MoO2* on Mo(111) (slab area 1.2 × 10⁻¹⁴ cm² per cell) was studied in rev-vdW-DF2 (remark: not checked against measurements), where its ΔE_ads per adsorbate (mean, 8.3 nm^-2, negative = exothermic) equals -6.30 eV, its ΔE_ads per adsorbate (mean, 10.0 nm^-2, negative = exothermic) equals -6.05 eV, its ΔE_ads per adsorbate (mean, 10.8 nm^-2, negative = exothermic) equals -5.91 eV and its ΔE_ads per adsorbate (mean, 11.6 nm^-2, negative = exothermic) equals -5.66 eV.
an adlayer of cod on Al/Cu-terminated η2-CuAl(001) (axes b < c < a) (1.23 nm² cell, cod: 1,5-cyclooctadiene) was studied in RPBE//rev-vdW-DF2 (remark: not checked against measurements; a forced packing, past saturation), where its ΔE_ads per adsorbate (mean, 4.1 nm^-2, negative = exothermic) equals 1.77 eV.
Within r2SCAN+rVV10//rev-vdW-DF2, an adlayer of vtms on Al/Cu-terminated θ-CuAl2(101) (1.88 nm² cell, vtms: vinyltrimethylsilane, SiC5H12) (remark: not checked against measurements; the surface itself rearranges) is found to have a ΔE_ads per adsorbate (mean, 3.2 nm^-2, negative = exothermic) of -0.80 eV.
C2H4* on Ir(100) (slab area 1.19 × 10⁻¹⁴ cm² per cell) was studied in rev-vdW-DF2, where its ΔE_ads per adsorbate (mean, 0.8 nm^-2, negative = exothermic) equals -1.68 eV, its ΔE_ads per adsorbate (mean, 1.7 nm^-2, negative = exothermic) equals -1.67 eV, its ΔE_ads per adsorbate (mean, 2.5 nm^-2, negative = exothermic) equals -1.66 eV, its ΔE_ads per adsorbate (mean, 3.4 nm^-2, negative = exothermic) equals -1.65 eV, its ΔE_ads per adsorbate (mean, 4.2 nm^-2, negative = exothermic) equals -1.64 eV and its ΔE_ads per adsorbate (mean, 5.0 nm^-2, negative = exothermic) equals -1.55 eV.